Pb2VO2(SeO3)2Cl [P21] was studied in G₀W₀@r2SCAN (with r2SCAN's spin-orbit coupling added), where its calculated direct QP gap (G₀W₀+SOC) equals 3.33 eV and its calculated direct QP gap minus fundamental QP gap (G_0W_0, SOC included) equals 0.06 eV.